Cu2ZrIn (Fm-3m), r2SCAN structure
functional: PBEsol + Boltzmann transport with a constant relaxation time
remark: the same calculation in r2SCAN missed its lab check on Hall coefficients for a constant mean free path
normal Hall coefficient at 295 K (low field, negative for n-type conduction): -2.44 ×10⁻¹⁰ m³/C

Σ3 (10-10) twin boundary in corundum Al2O3
functional: PBEsol
remark: from thin grains and few k-points, so it can be tenths of an eV off
theoretical band gap: 5.49 eV

gaseous SnMe3(O2CH), name: (formato)trimethyltin
functional: ωB97X-D3(BJ)
distance between the central Sn atom and a coordinating C atom: 2.116 Å
minimum Sn–O distance between central atom and ligand: 2.065 Å
longest centre–ligand distance r$_{max}$(Sn–O): 2.849 Å
minimum bond angle θ(C–Sn–C): 113 deg
largest C–Sn–C bond angle: 118 deg
smallest angle subtended at tin by its carbon and oxygen neighbours: 81 deg

TiC (titanium monocarbide) (Fm$\bar{3}$m, #225), Pt diffusing by the vacancy mechanism, C-site substitutional–vacancy pair, vacancy also on the C site
functional: RPBE on r²SCAN geometries
remark: not checked against measurements; activation energies built on it missed their lab check
migration barrier in all three dimensions: 2.54 eV
highest saddle-point energy for solute jumps, relative to the most stable solute–vacancy pair: 0.73 eV

zinc-blende gallium(III) arsenide (F$\bar{4}$3m, #216), Re$_{\mathrm{Ga}}$ defect
functional: DD-RSH-CAM
remark: spin-orbit coupling matters here, and is left out; less sure for a partly filled d or f shell
(0/+1) donor level above the valence band: 0.28 eV
(0/+1) donor level below the conduction band: 1.29 eV

Ir(111) with 3.9×10¹⁴ cm⁻² F adsorbed on the terrace, etch step *IrF3 + *F → IrF4(g) (the Ir is an adatom, and takes F from the terrace), 1.02 nm² slab cell
functional: r²SCAN+rVV10
remark: a structure isn't fully relaxed
Bader charge on the reacting Ir atom in the transition state: 1.36 e
Bader charge on the reacting F atom in the transition state: -0.58 e

otherwise H-covered Si(001)-(2×1) with SB steps (rebonded), reaction SiH4(g) → SiH3* + H* (dissociative adsorption) at the two atoms of the upper terrace's last dimer (bare Si and bare Si), in-plane supercell area 4.73 nm²
functional: transition-state theory on HSE06-D3(BJ)//r²SCAN+rVV10 with a CCSD(T) cluster correction
remark: r2SCAN+rVV10 missed its lab check on barriers
base-10 logarithm of the per-site rate (s⁻¹, per free site) of barrier crossing from the gas at 1 Torr and 400 °C: 0.8
base-10 logarithm of the per-site rate (s⁻¹, per free site) of barrier crossing from the gas at 1 Torr and 600 °C: 1.3
base-10 logarithm of the per-site rate (s⁻¹, per free site) of barrier crossing from the gas at 1 Torr and 800 °C: 1.6
base-10 logarithm of the per-site rate (s⁻¹, per free site) of barrier crossing from the gas at 1 Torr and 1000 °C: 1.9
log k (base 10, s⁻¹) referenced to the adsorbed state, T = 400 °C: 7.3
log k (base 10, s⁻¹) referenced to the adsorbed state, T = 600 °C: 8.1

gaseous WF6(SMe2), name: (dimethyl sulfide)hexafluorotungsten
functional: ωB97M-V without VV10//ωB97X-D3(BJ)
net dipole moment: 5.91 D

hcp ruthenium metal (P6$_{3}$/mmc, #194), migration of the Pd$_{\mathrm{Ru}}$–Va$_{\mathrm{Ru}}$ pair, path: the lowest for long-range travel
functional: PBEsol
remark: a rival form or path lies close; this method missed its lab check
migration energy E$_{m}$ at ΔV/V$_{0}$ = -1.5% (hydrostatic): 2.583 eV
migration energy E$_{m}$ at ΔV/V$_{0}$ = +1.5% (hydrostatic): 2.423 eV
activation energy for migration under -2% biaxial strain in the (001) plane: 2.615 eV
activation energy for migration under +2% biaxial strain in the (001) plane: 2.303 eV
migration energy at -1% strain under uniaxial stress along [100], most favorable orientation: 2.477 eV
migration energy at +1% strain under uniaxial stress along [100], most favorable orientation: 2.445 eV

amorphous InGaZnO$_{4}$ generated with a cooling rate of 270 K/ps, O atom (bonded to 1 In, 1 Ga and 2 Zn; 3.63 Å from the defect) at an O vacancy (charge 0; the missing O was bonded to 2 In and 1 Ga; nearest metals Ga at 1.1 Å, In at 2.0 Å, In at 3.0 Å, Zn at 3.2 Å and In at 3.6 Å)
functional: r2SCAN
remark: not checked against measurements; a learned potential made the glass; includes a lasting rearrangement of the glass; with the core hole its sign may differ
O 1s binding energy shift in the initial-state approximation, relative to the O mean in the pristine film: 0.38 eV
O 1s BE shift (initial state only, same atom, defective minus pristine): -0.47 eV

chlorine transfer from adsorbed SiHCl$_{2}$ to the Si-terminated TiSi(210) surface (b < c < a setting) to form adsorbed SiHCl
functional: rev-vdW-DF2
remark: this method missed its lab check
activation energy from the adsorbed reactant: 0.15 eV

amorphous Si$_{3}$N$_{4}$ with 4.3×10¹⁴ cm⁻² NH$_{2}$ and 4.3×10¹⁴ cm⁻² NH, reaction N-H* + Si(nBu)(OH)3 → N-Si(nBu)(OH)2* + H2O (Si(nBu)(OH)3 = butyltrihydroxysilane), lateral cell area 1.16 nm², under 10 Pa of gas
functional: transition-state theory on optB88-vdW//r²SCAN+rVV10
remark: r2SCAN+rVV10 missed its lab check on sticking probabilities; its edge-sharing tetrahedra may be unusually reactive; one patch of a glass that a learned potential made; the slab has a lower form; with estimated vibrations
log10 of the site-normalized net reaction rate in s⁻¹ at 150 °C, with competing channels neglected: -6.3
log10 of the site-normalized net reaction rate in s⁻¹ at 250 °C, with competing channels neglected: -4.7
log10 of the site-normalized net reaction rate in s⁻¹ at 350 °C, with competing channels neglected: -4.5
log10 of the site-normalized net reaction rate in s⁻¹ at 450 °C, with competing channels neglected: -4.4

TiO$_{2}$ glass, reaction Ti-O + NH3 → Ti-NH2 + H-O of one molecule with one Ti-O bond, one site picked for a low-lying product, d(Ti–O) = 1.79 Å, ∠Ti–O–Ti = 138°, attacked Ti bound to 5 O, leaving O to 2 Ti
functional: transition-state theory on r²SCAN+rVV10
remark: not checked against measurements; a learned potential made the glass; other bonds change too; may be several orders of magnitude too high; the search is unsure in glasses with a metal; the attacked bond doesn't fully break; no tunnelling or back reaction
intrinsic rate constant at 25 °C with the molecule in place at the bond (log10 of the value in s⁻¹): -12.9
log10 of the rate in s⁻¹, normalized per bond, at the equilibrium gas loading for 1 bar and 25 °C: -12.9

Al1 Cu3 (Pmmn, #59), vacancies created by randomly removing Cu atoms, c = 6.2/100 per lattice site, or 8% relative to Cu sites only, static ions, directional average
functional: r²SCAN + Kubo-Greenwood on PBEsol geometries
remark: not checked against measurements; a cell changed shape, which a film might not allow
residual (zero-temperature) resistivity: 15.7 μΩ cm
ρ$_{res}$/c (c = defect concentration): 2.5 μΩ cm per % of sites

w-aluminum nitride, O$_{\mathrm{N}}$-H$_{\mathrm{i}}$ pair, charge +1, spin 1/2, about Cs symmetry, nucleus: Al with 4 N at 1.88 to 1.90 Å, 3.96 Å from the atom with the most spin, mean of 2 alike
functional: PBEsol on HSE06 geometries
remark: this charge is never the stable one
N↑ − N↓ in the atom's Voronoi cell: 0.015 electrons

W(110) (clean surface), reaction thiophene → C4H4S* (with its ring open), lateral cell area 1.13 nm², under 10 Pa of gas
functional: transition-state theory on r²SCAN+rVV10
remark: this method missed its lab check on sticking probabilities; the saddle may be that of another motion
log10 of the site-normalized net reaction rate in s⁻¹ at 150 °C, with competing channels neglected: 4.4
log10 of the site-normalized net reaction rate in s⁻¹ at 250 °C, with competing channels neglected: 4.4
log10 of the site-normalized net reaction rate in s⁻¹ at 350 °C, with competing channels neglected: 4.4
log10 of the site-normalized net reaction rate in s⁻¹ at 450 °C, with competing channels neglected: 4.3